First-principles data

formula, case, functional, remark, result
"SiO2(101) (α-cristobalite, 4.9 single silanols/nm²)", "band of the C-C stretch of CH bonded to two C and Hf (2 modes per cell) at the reacting site after the step O-H* + HfCp(NMe2)3 → O-Hf(C5H5)(NMe2)2* + HNMe2, 1.6 nm² cell", GGA-PBEsol, "not checked against measurements; the product may have lower forms; rough, from few k-points", total in-plane IR intensity per cell (both components added) 1.9 km/mol
a single Cu adatom on Cu(100) with Cr in a quarter of its top layer, -, transition-state theory on RPBE with PBEsol's prefactor, not checked against measurements; the added element's arrangement is assumed, jump rate per path along the easiest diffusion direction at 25 °C 27000 s⁻¹; jump rate per path along the easiest diffusion direction at 100 °C 1.2e+06 s⁻¹; jump rate per path along the easiest diffusion direction at 250 °C 8.9e+07 s⁻¹; jump rate per path along the easiest diffusion direction at 400 °C 9.7e+08 s⁻¹